Computed values

## ScAuGa (P63/mmc), Ga_{Sc}[0], relative to the pure elements, supercell of 36 atoms
r2SCAN+D3(BJ)-ATM results
remark: doubtful
formation energy: 2.44 eV

## Cd3Zn2Se4Te (Cm), neutral Se-on-Cd antisite (site 2 of 3), 30-atom cell
HSE06 results
calculated widest gap near the Fermi level: 1.034 eV
calculated gap between filled and empty levels: 1.034 eV

## SrIr2In2 (P4/nmm), (100) surface, 9.0 Å slab
r²SCAN results
surface energy: 0.93 J/m²

## EuZn2Sn2 (P4/nmm), (100) surface, 6.8 Å film
r²SCAN results
surface energy: 0.67 J/m²